Computed values

With r2SCAN meta-GGA, we obtain for Mn at an interstitial site in 4H-SiC (4H, q = +1) an on-site IFC of Mn (softest axis) of 21.9 eV/Å², an on-site force constant of Mn along the intermediate principal axis of 31.4 eV/Å² and an on-site spring constant k$_{max}$ of manganese in the direction of greatest stiffness of 31.4 eV/Å².